First-principles data

a free-standing (101) slab of polar orthorhombic (Pca21) HfO$_{2}$ with 8 cation layers (polar axis c, with 3 × (O added as a peroxide) on each face per 36 Å² cell) was studied in one-shot HSE06 on r²SCAN+rVV10 orbitals and geometries (remark: not checked against measurements; the k-mesh can miss a band edge), where its ionisation energy (polarization's positive face) equals 6.09 eV, its electron affinity (polarization's negative face) equals 4.98 eV and its computed band gap (counting any surface states) equals 3.29 eV. The band of the bend of OH bonded to Si (mixed with the Si-O stretch of OH bonded to Si; motion of the slab's own bonds; the lower in wavenumber of 2 such; one mode per cell) at the reacting site before the step Hf-O-H* + ZnEt2 → Hf-O-ZnEt* + C2H6 (earlier: HfCl4 binds at O-H and loses Cl as HCl, then H2O replaces the grafted group's Cl with OH, releasing HCl (three times)) on α-cristobalite SiO$_{2}$(101) surface with 4.9 single silanol groups per nm² (1.6 nm² cell) was studied in r²SCAN+rVV10 (remark: not checked against measurements), where its infrared intensity (per cell, field normal to the surface) equals 81 km/mol. Within HSE06 (relaxed in HSE06), F_O in low-density a-InGaZnO$_{4}$ (4.75 g/cm³) (at an O site originally bonded to Ga at 1.82 Å, In at 2.15 Å, In at 2.16 Å) (remark: a learned potential made the glass; not checked against measurements; one site in one model) is found to have a Fermi level, counted upwards from the conduction band minimum, at which the ion takes two electrons and parts into a neutral O vacancy and a distant ion (charge +1) of 0.13 eV. Within PBEsol on rescaled r²SCAN geometries, a free-standing 0.56 nm thick (100) film of PdSi [Pnma] (8 atomic layers, both faces Si-terminated and cut 0.97 Å above the next Pd layer, 300 K, current along [010]) (remark: not checked against measurements) is found to have a ballistic conductance per width of 3.62 G₀/nm, a ballistic conductance per cross-sectional area of 0.505 ×10¹⁵ S/m², a ratio to the bulk's ballistic conductance per area of 1.01 and a ratio to the bulk's conductivity (at the same constant relaxation time) of 0.578. Within harmonic transition-state theory on optB88-vdW//rev-vdW-DF2, the reaction SiBr3N(CH3)2* → SiBr2N(CH3)2* + Br* on Si-terminated HfSi(210) (axes b < c < a) (remark: the same calculation in rev-vdW-DF2 missed its lab check on barriers; a bond is so stretched that an adsorbate may be little more than its pieces; the saddle is mainly another motion than the bond's breaking) is found to have a log10 of the backward rate constant in s⁻¹ (300 °C, per site at unit coverages) of -5.5. Within harmonic transition-state theory on rev-vdW-DF2, the reaction Ru(PhEt)(chd)* + O* → Ru(cyclo[CH2CHCHCHCHCH])(PhEt)* + OH* on Ru(0001) (PhEt: ethylbenzene, chd: 1,3-cyclohexadiene) (remark: this method missed its lab check on barriers; an adsorbate's ring lies on the surface, and has nearly left its metal) is found to have a log10 of the backward rate constant in s⁻¹ (300 °C, per site at unit coverages) of -17.4. Within rev-vdW-DF2, the H-transfer step from adsorbed NH$_{2}$N to the Rh(100) surface, NH$_{2}$N* → NHN* + H* is found to have a N-H distance in the transition state (breaking bond) of 1.38 Å, a magnitude of the transition state's imaginary frequency (rigid slab) of 1099 cm-1, a net Bader charge on the adsorbate in the transition state of -0.49 e and a zero-point correction to the forward barrier of -0.13 eV. Within r²SCAN ΔSCF on r²SCAN+rVV10 geometries, a surface Al atom (bonded to 3 O, and to O of the adsorbate; 0.3 Å above the adsorbate-free surface's top heavy atom) beside intact adsorbed COS on clean α-Al$_{2}$O$_{3}$(0001) (coverage 0.73 per nm²) (remark: its lab check passed, but had no case like this; its calibration, in a metal, may not carry over) is found to have a core-level Al 2p3/2 binding energy (from the vacuum level of the adsorbate-free surface, calibrated to one measured line) of 78.91 eV. Within optB88-vdW//rev-vdW-DF2, COOH* on Ir(211) at an acac precoverage of 1.6 nm⁻² (1.82 nm² cell, acac: acetylacetonate) (remark: the same calculation in rev-vdW-DF2 missed its lab check on clean surfaces; the layer has a lower arrangement that the search missed; the search may have missed a lower arrangement of the layer) is found to have a formation energy (against H2O(g), CH4(g) and H2(g)) of 0.44 eV. polar orthorhombic (Pca21) ZrO2 with Ga on 3.12% of the cation sites and V on 3.12% of the cation sites (stress-free, one quasi-random Zr30GaVO64 cell, uniform polarization reversal through the tetragonal structure) was studied in HSE06 on r²SCAN+rVV10 geometries (remark: not checked against measurements), where its switching barrier equals 16.6 meV per formula unit. A complex of a vanadium interstitial and substitutional gold in diamond cubic Si (in its lowest form at each charge) was studied in HSE (remark: the spin is unsure), where its relaxation volume (charge +1, Fermi level at the valence band top) equals 10.6 Å³, its relaxation volume (charge +1, Fermi level at the conduction band bottom) equals 7.7 Å³, its slope of the formation energy with tensile biaxial strain in the (001) plane (charge +1, Fermi level at the valence band top, minimum over orientations) equals -130 meV/%, its slope of the formation energy with tensile biaxial strain in the (001) plane (charge +1, Fermi level at the valence band top, maximum over orientations) equals 16 meV/%, its slope of the formation energy with tensile strain under uniaxial stress along [110] (charge +1, Fermi level at the valence band top, minimum over orientations) equals -61 meV/% and its slope of the formation energy with tensile strain under uniaxial stress along [110] (charge +1, Fermi level at the valence band top, maximum over orientations) equals 8 meV/%. Within HSE06//r²SCAN+rVV10, the removal of one surface atom as GeCl4(g) on Ge(110), with one H on each top Ge atom, after replacing 6.6 H per nm² by Cl (1.36 nm² cell) (remark: not checked against measurements; an upper bound) is found to have a removal energy (at the easiest site found, with any ligands taken from the surface) of 2.45 eV. Within LAK + Landauer transport, W replacing Si at a (011) twin boundary in NiSi (MnP-type) (3.01 solute atoms per nm²) (remark: the same calculation in r2SCAN missed its lab check on pure metals' clean boundaries; the solute changed the boundary's structure; may not be converged) is found to have a specific resistance added to the clean boundary's of 1.3 fΩ m², a specific resistance of 3.18 fΩ m², a mean electron reflection probability of 64.1 % and a Landauer conductance per area of 0.2013 ×10¹⁵ S/m². ZrN [#225] (under a constant hydrostatic pressure of 4 GPa, in shear on (110) along [1-10], other stresses relaxed, stress and strain counted from the hydrostatic state) was studied in r²SCAN (remark: not checked against measurements; in r2SCAN an instability sets in before the peak), where its ideal shear strength (first peak of the true stress) equals 29.0 GPa and its engineering shear strain at the peak stress equals 21 %. An ordered monolayer of the aminosilane C16H34F3NSi (O-H* + R-SiMe2(NMe2) → O-SiMe2R* + HNMe2, R = 12,12,12-trifluorododecyl) on 4H-SiC(0001), with one OH on each top Si atom (2.04 molecules per nm², 1 per cell) was studied in rev-vdW-DF2 (remark: this kind of calculation missed its lab check; on the hexagonally stacked one of this polytype's two terraces; the reference surface relaxed to a lower form), where its monolayer thickness (from the uncoated surface's top atom to the molecules', not counting H) equals 9.9 Å. a V_N–H complex near the Si$_{3}$N$_{4}$/polar Al$_{0.25}$Ga$_{0.75}$N interface (1.2 Å into the amorphous Si3N4 from interface 1, the metal face, (0001), of Al0.25Ga0.75N against Si3N4) was studied in HSE (remark: one site in one model), where its net spin moment (charge state +1) equals 1 μB, its length of the H atom's shortest bond, to Si (charge state +1) equals 1.516 Å, its intrinsic atomic orbital (IAO) charge of the H atom (charge state +1) equals -0.16 e and its largest Hirshfeld spin of one atom, on Si (charge state +1) equals 0.33 μB.